Computed values

Task: estimate the DFT (r2SCAN) result for an O atom (bonded to 2 In and 1 Ga at 1.84 to 2.12 Å) in glassy InGaZnO4 (defect-free, melt-quenched sample 8) (remark: such values missed their lab check; a learned potential made the glass).
Answer: ¹⁷O NMR quadrupolar coupling parameter C_Q 5.41 MHz and electric field gradient asymmetry parameter 0.23